Computed values

When TaNbO₅ (Pmn2₁) is calculated with r²SCAN+D3(BJ) (remark: doubtful: it includes the strain energy of another functional's geometry), the alloy formation enthalpy from the Pmmn parent compounds Ta₂O₅ and Nb₂O₅ is 1.308 meV per atom.